Simulation summary

SnHfSiGeO8 (space group I-4m2, #119)
functional: PBEsol
heat of formation: -2.5 eV per atom

WMoTe4 (space group Pmn21), sheet, 1 layer
functional: r2SCAN+D3(BJ)
heat of formation: -0.1 eV per atom

Hg3Mg3Se4S2 (space group Cm)
functional: r²SCAN
remark: doubtful: it includes the strain energy of another functional's geometry
heat of formation: -0.9 eV per atom

NiPdGe (space group P4/nmm, #129)
functional: PBEsol
heat of formation: -0.5 eV per atom

NbTa3Li4O12 (space group R3, #146)
functional: optB88-vdW
remark: doubtful: it includes the strain energy of another functional's geometry
heat of formation: -3.1 eV per atom

WCu2S2Se2 (space group Fmm2, #42), two-dimensional crystal, 1 ML
functional: PET-MAD-S 1.6+D3(BJ) (machine-learned potential)
heat of formation: -0.4 eV per atom

Si5C3Sn2 (space group Cm)
functional: MACE-MPA-0 (machine-learned potential)
heat of formation: 0.2 eV per atom

orthorhombic NiGe
functional: PBE
remark: doubtful: it includes the strain energy of another functional's geometry
heat of formation: -0.2 eV per atom

Zn3SO2 (space group Cmc2_1, #36)
functional: PBEsol
heat of formation: -1.2 eV per atom

Zr2HfCN2 (space group P3m1, #156)
functional: r2SCAN+rVV10
remark: doubtful: it includes the strain energy of another functional's geometry
heat of formation: -1.8 eV per atom

ordered SnS1.4Se0.6 (space group Cm, #8), two-dimensional crystal, 1 ML
functional: optB88-vdW
remark: doubtful: it includes the strain energy of another functional's geometry
heat of formation: -0.3 eV per atom

ordered Si0.5Ge0.5O2 (space group C222_1, #20)
functional: PBE
heat of formation: -2.2 eV per atom

Ga2AlInO6 (space group R3, #146)
functional: PBEsol
heat of formation: -2.1 eV per atom

rammelsbergite (NiAs2) (space group Pnnm)
functional: r2SCAN+rVV10
remark: doubtful: it includes the strain energy of another functional's geometry
heat of formation: -0.3 eV per atom

NiCrTe2 (space group P-3m1, #164)
functional: PBE
heat of formation: -0.1 eV per atom

epsilon-GaTe, two-dimensional crystal, 1 ML
functional: PBE+D3(BJ)
heat of formation: -0.2 eV per atom

Ge2SnSiO8 (space group P1, #1)
functional: PBE
remark: doubtful: it includes the strain energy of another functional's geometry
heat of formation: -1.7 eV per atom

LaLi4Rb (space group P6/mmm, #191)
functional: PBE
remark: doubtful: it includes the strain energy of another functional's geometry
heat of formation: 0.2 eV per atom

W2MoSi6 (space group I4/mmm)
functional: PBEsol
heat of formation: -0.5 eV per atom

1T-TaS2 (space group P-3m1, #164)
functional: SCAN
remark: doubtful: it includes the strain energy of another functional's geometry
heat of formation: -1.2 eV per atom
lab value: TaS2 (hexagonal): formation enthalpy = -354 kJ/mol (298 K)

Si6Sn3GeC2 (space group P3, #143)
functional: PET-MAD-S 1.6 (machine-learned potential)
heat of formation: 0.2 eV per atom

SbAlSe3 (space group P3m1, #156)
functional: r2SCAN+rVV10
remark: doubtful: it includes the strain energy of another functional's geometry
heat of formation: -0.6 eV per atom

AlGa2As3 (space group P3m1, #156)
functional: r2SCAN+rVV10
remark: doubtful: it includes the strain energy of another functional's geometry
heat of formation: -0.5 eV per atom

K3BiS4 (space group Cmc21)
functional: PET-OMat-S+D3(BJ) (machine-learned potential)
heat of formation: -0.9 eV per atom